Simulation summary

At the HSE06 level, Cu2HgSiSe3S (Cm, monoclinic) shows a mean atomic volume of 21.9 Å³/atom.